Q: What does HSEsol give for RbBaPO4 (Pnma)?
A: The volume is 15.7 Å³ per atom.

Task: estimate the DFT-PBE result for ScFeCo3B4 (No. 31).
Answer: energy of formation -0.51 eV per atom

Task: estimate the DFT-HSE06 result for Ni2MnI2 (No. 164).
Answer: computed band gap 1.35 eV

Q: What does DFT-r2SCAN give for GdTiNbN4 (Cmc21)?
A: The energy of formation is -1.52 eV per atom.

Q: What does r2SCAN+rVV10 give for KTcO2F (No. 123)?
A: The density is 4.91 g/cm³, the cohesive energy is 4.88 eV/atom and the states at Fermi level is 0.208 per eV per atom.

Task: estimate the r2SCAN+rVV10 result for BaBe2N2 (No. 139).
Answer: density 5.63 g/cm³ and cohesive energy 5.05 eV/atom

Task: estimate the DFT-r2SCAN result for MnZn (No. 51).
Answer: energy of formation -0.12 eV per atom

Q: What does DFT-r2SCAN give for BaMg2F6 (Fd-3m)?
A: The computed band gap is 6.86 eV.